Task: estimate the DFT (PBEsol) result for tetragonal AlCuRu2 (space group P4mm).
Answer: bulk resistivity at room temperature 41 μΩ·cm

Task: estimate the DFT (r2SCAN) result for orthorhombic VZrB4 (space group Immm).
Answer: bulk resistivity at room temperature 14 μΩ·cm

Q: What does DFT (PBEsol) give for rhombohedral Sc2NS (space group R3m)?
A: The bulk resistivity at room temperature is 27 μΩ·cm.

Q: What does DFT (PBEsol) give for cubic silver (space group Fm-3m) (under biaxial strain of +1.5% in the (110) plane)?
A: The bulk resistivity at room temperature is 2 μΩ·cm.
In the lab, unstrained Ag (Fm-3m) shows a resistivity of 1.61 μΩ cm (298 K, high purity).

Q: What does DFT (PBEsol) give for V (space group Im-3m)?
A: The bulk resistivity at room temperature is 24 μΩ·cm.
As measured, V (Im-3m) has a resistivity of 20.1 μΩ cm (bcc, 300 K, recommended, pure, corrected for thermal expansion).

Q: What does DFT (r2SCAN) give for rhombohedral Zr3ON (space group R-3)?
A: The bulk resistivity at room temperature is 82 μΩ·cm.

Q: What does DFT (PBEsol) give for monoclinic RuW2Ta (space group C2/m)?
A: The bulk resistivity at room temperature is 17 μΩ·cm.

Q: What does DFT (r2SCAN) give for tetragonal InZnTiHf (space group P4mm)?
A: The bulk resistivity at room temperature is 49 μΩ·cm.

Task: estimate the DFT (r2SCAN) result for WPt3 (space group I4/mmm).
Answer: bulk resistivity at room temperature 18 μΩ·cm

Q: What does DFT (r2SCAN) give for hexagonal niobium monosulfide (space group P-6m2)?
A: The bulk resistivity at room temperature is 19 μΩ·cm.

Task: estimate the DFT (PBEsol) result for rhombohedral Pd2In2AuSb (space group R-3m).
Answer: bulk resistivity at room temperature 32 μΩ·cm

Q: What does DFT (PBEsol) give for tetragonal NbHf3CN2 (space group I4mm)?
A: The bulk resistivity at room temperature is 33 μΩ·cm.

Q: What does DFT (r2SCAN) give for rhombohedral GaAlPdBa (space group R3m) (remark: doubtful)?
A: The bulk resistivity at room temperature is 137 μΩ·cm.

Task: estimate the DFT (PBEsol) result for monoclinic Al5Ag (space group C2/m).
Answer: bulk resistivity at room temperature 7 μΩ·cm

Q: What does DFT (r2SCAN) give for tetragonal W2V5Ti (space group I4/mmm)?
A: The bulk resistivity at room temperature is 22 μΩ·cm.

Q: What does DFT (r2SCAN) give for rhombohedral Al4CuCo (space group R-3m)?
A: The bulk resistivity at room temperature is 10 μΩ·cm.

Q: What does DFT (PBEsol) give for hexagonal ordered Ta0.5Nb0.5N (space group P-6) (keeping the TaWN2 lattice)?
A: The bulk resistivity at room temperature is 16 μΩ·cm.

Q: What does DFT (PBEsol) give for TaTi2AlB8 (space group P6/mmm)?
A: The bulk resistivity at room temperature is 14 μΩ·cm.

Task: estimate the DFT (PBEsol) result for tetragonal Ir2SrSi2 (space group I4/mmm).
Answer: bulk resistivity at room temperature 15 μΩ·cm

Task: estimate the DFT (r2SCAN) result for rhombohedral WV3Ta2 (space group R-3m).
Answer: bulk resistivity at room temperature 13 μΩ·cm

Q: What does DFT (PBEsol) give for RuNiAgAl2 (space group I4mm) (+2.25% biaxial strain in the (001) plane, other dimensions held)?
A: The bulk resistivity at room temperature is 13 μΩ·cm.

Task: estimate the DFT (r2SCAN) result for orthorhombic PtIrW2 (space group Pmm2).
Answer: bulk resistivity at room temperature 13 μΩ·cm

Task: estimate the DFT (r2SCAN) result for Ti3TaIn2 (space group P-3m1).
Answer: bulk resistivity at room temperature 50 μΩ·cm

Q: What does DFT (PBEsol) give for cubic Ga2La (space group Fd-3m)?
A: The bulk resistivity at room temperature is 66 μΩ·cm.